Computed values

MS-B86bl gives cubic YScF6 [Fm-3m, #225] a formation energy of -3.9 eV per atom.